Simulation summary

Formula & Case & Method & Remark & Mean r(In–N) [Å] & Mean r(In–C) [Å] & Nearest C–H distance between neighboring molecules [Å] & Nearest H–H distance between neighbouring molecules [Å] & Nearest N–H distance between neighboring molecules [Å] & Nearest In–C distance between neighboring molecules [Å] \\
\hline
solid In(C9H15N2)(Me)2 (C9H15N2 has SMILES CC(C)(C)NCc1ccc[n-]1) & molecular crystal, space group P21/c, 4 formula units per primitive cell, hypothetical packing copied from the Al analogue & rev-vdW-DF2 & the real compound may be bridged, and far less volatile & 2.265 & 2.174 & 2.32 & 2.26 & 2.74 & 3.93 \\